DFT results

With r2SCAN+rVV10, we obtain for an MFM capacitor of tetragonal (P4mm) PbZr0.5Ti0.5O3 (001) with its Ir-terminated IrAl(001) top and bottom electrodes shorted (16 cation planes thick, ending in (Zr,Ti)O2 below and PbO above, ordered alloy, CsCl-type IrAl strained to fit the film, abrupt single-domain model, polarized toward the top interface) (remark: not checked against measurements; the electrode is strained by up to 5.7%) an out-of-plane zero-field polarization of the structure in the film's middle of 84.7 μC/cm² and an out-of-plane strain in the film's middle (relative to the bulk at the same in-plane lattice) of 0.1 %.